Simulation summary

Formula & Space group & Functional & Hole mobility in the ab plane at 300 K [cm²/Vs] & Hole mobility along the c axis at 300 K [cm²/Vs] & Mean in-plane hole mobility at 300 K (plane of strain) [cm²/Vs] & p-type carrier mobility at 300 K, perpendicular to the plane of applied strain [cm²/Vs] \\
\hline
rhombohedral Zn$_{2}$STe & No. 160 & PBEsol on HSE06 bands+SOC & 255.5 & 38.78 & 255.5 & 38.78 \\